Hf$_{2}$BBi$_{2}$ (R$\bar{3}$m); r2SCAN meta-GGA; atomic volume 24.0 Å^3/atom